Ge dangling bond back-bonded to three Ge atoms near the GeO₂/Ge(001) interface, 0.9 Å into the Ge from interface 1, total charge +1, reaction: Ge-H + H on an anion → bare Ge + H2 | DFT (r2SCAN) (remark: one path at one site in one model; a lower spin state wasn't relaxed; not checked against measurements) | initial-state energy E_IS referenced to an isolated neutral DB, H₂(g) and a hole at the germanium valence band edge -0.63 eV | energy at the top of the reaction barrier, taking an isolated uncharged dangling bond plus free H₂ plus a hole at the germanium valence-band top as zero 0.61 eV